Computed values

Formula  System  Theory  Remark  (+2/0) charge transition level above the VBM of amorphous Al₂O₃ [eV]  E_CBM(a-Al₂O₃) − ε(+2/0) [eV]  (+2/0) charge transition level above the VBM of amorphous SiO₂ [eV]  E_CBM(a-SiO₂) − ε(+2/0) [eV]
vacant O site near the boundary between non-crystalline Al₂O₃ and non-crystalline SiO₂  d = 3.2 Å from interface 2 into a-Al₂O₃, local coordination 3 × Al  HSE06  one site in one model; not converged with the cell's size; an unsure charge correction; a lower structure may be missing; this method missed its lab check  3.67  1.77  4.15  3.32